formula	system	method	mean La bond length [Å]	mean Ta bond length [Å]
P21/c ZrO₂ with 6.25% of the cations replaced by La and 6.25% by Ta	clamped to the polar phase's (001) plane at +2% biaxial strain, in its own lowest orientation, one quasi-random Zr28La2Ta2O64 cell	r2SCAN+rVV10	2.359	2.033